When the gas-phase dissociative ionization e⁻ + ZnMe(iBu) → ZnMe + iBu⁺ (rearranged) + 2 e⁻ is calculated with r2SCAN-D4//ωB97X-D3(BJ) (remark: not checked against measurements), the thermochemical threshold at 0 K is 9.24 eV. We ran HSE06//r2SCAN+rVV10 on fluorinated α-Al2O3(0001) [15.3 bridging F nm⁻², 0.7 O nm⁻² → 2 F each] (1.37 nm² cell) (remark: a rebuilt layer, which a real surface needn't reach) and found that its change in the vacuum level from the unmodified surface, with potentials aligned deep in the slab is -0.01 eV.